First-principles data

HSE gives trigonal SrPb2As2 in P-3m1, No. 164 a calculated least direct gap of 0.22 eV.
HSE predicts that tetragonal Li2CdSnTe4 in I-4, No. 82 has a calculated band gap of 1.82 eV.
Boltzmann equation in r²SCAN+rVV10 gives monoclinic UB2O6 in C2, No. 5 (temperature: 300) a mean lattice thermal conductivity at 300 K by the Boltzmann equation in r2SCAN of 4.72 W/(m K).
r²SCAN+rVV10 gives monoclinic (HF)3(NF3) in P2_1, No. 4 a calculated band gap of 7.72 eV.
HSE gives cubic K2NiF6 in Fm-3m, No. 225 a calculated least direct gap of 4.75 eV and a density of 3.01 g/cm³.
r²SCAN gives cubic PbCl2 in Fm-3m, No. 225 an electronic permittivity of 4.29. Experimentally, PbCl2 (Pnma) has an electronic permittivity of 4.5 (square of refractive index).
r²SCAN+rVV10 predicts that hexagonal ordered Ta1.5Nb1.5Te4 in P-6, No. 174 has an energy of formation of -0.46 eV per atom.
DD-r²SCANH with spin-orbit coupling predicts that Ba2InTaO6 in Fm-3m has a calculated band gap of 6.76 eV.
r²SCAN gives hexagonal BaFe2Al6Si3 in P6/mmm, No. 191 a volume of 16.7 Å³ per atom.
PBEsol, of the electrons alone, at long wavelengths gives NaTe2O6 in C2/m a refractive index of 2.778 and a birefringence of 0.751.
r²SCAN+D4 with independent particles and r²SCAN+D4's gap, where absorption reaches 1 per μm predicts that tetragonal Lu2C3Cl2 in I4/mmm, No. 139 (remark: by direct transitions alone, 0.86 eV above the indirect gap) has a photon energy at which absorption reaches 1 per μm of 1.05 eV.
r²SCAN gives cubic LuPd2Cd in Fm-3m, No. 225 a width of the hyperbolic range of photon energy of 0.00 eV, a chroma C* of 21, a lightness L* of 77, a redness a* of 1, a yellowness b* of 21 and a least plasma energy over polarisations of 7.01 eV.